Computed values

NbRh5Ge (space group P4/mmm) by r²SCAN => abs. cross section per particle volume (small sphere in water, 400–700 nm) 7.4 μm²/μm³, abs. cross section per particle volume (small sphere in water, 700–1350 nm) 4.6 μm²/μm³
Sc5PdGa2 (space group I4/mcm) by r²SCAN => n(Ga 4p) per atom summed over filled states 2.8, band center ε_4p − E_F of occupied Ga states -2.04 eV
Ba2AuSi3 (space group Fddd, #70) by r²SCAN => formation energy -0.66 eV atom⁻¹
Mn(BF4)2 (space group C2/m, #12) by r2SCAN+U+rVV10 => shortest B–F bond length 1.36 angstrom, shortest Mn–F bond length 2.11 angstrom
K2Ce2PuS6 (space group C2/m, #12) by r2SCAN+rVV10 => volume per atom 29.4 A^3/atom
Rb2PbBe2F8 (space group R-3m) by r2SCAN + SOC => VB spin splitting 0.00 meV, linear spin-splitting coefficient for holes 0.00 eV Å, conduction band spin-splitting energy 0.00 meV, conduction band spin splitting parameter α_c 0.00 eV Å
Mg5TaIr6 (space group Immm, #71) by r²SCAN => reflectance at a wavelength of 450 nm 48 %, reflectance at a wavelength of 550 nm 55 %, reflectance at a wavelength of 633 nm 54 %, reflectance at a wavelength of 650 nm 54 %
HfAsSe (space group Immm, #71) by r²SCAN => second-order elastic constant C44 63.7 GPa, second-order elastic constant C55 88.8 GPa, second-order elastic constant C66 56.6 GPa
K3P (space group P63/mmc) by r2SCAN+rVV10 => main component V_zz of the EFG tensor at P 0.83 ×10²¹ V/m², asymmetry parameter η of the P EFG tensor 0.00
RbYbHfF7 (space group Cmcm, #63) by r²SCAN => imaginary part of the dielectric constant due to interband transitions at 0.5 eV 0.39, imaginary part of the dielectric constant due to interband transitions at 0.75 eV 4.0, imaginary part of the dielectric constant due to interband transitions at 1 eV 2.0, imaginary part of the dielectric constant due to interband transitions at 1.25 eV 0.09, imaginary part of the dielectric constant due to interband transitions at 1.5 eV 0.08, imaginary part of the dielectric constant due to interband transitions at 2 eV 0.07
Ti5Rh4Ir (space group P4/mmm) by r²SCAN => average imaginary part of the interband relative permittivity (800–2500 nm) 32
C5H9NO4 (space group Ibam, #72) by r2SCAN+rVV10 => shortest H–N bond length 1.03 angstrom, shortest H–O bond length 1.03 angstrom, shortest C–H bond length 1.09 angstrom, shortest C–O bond length 1.22 angstrom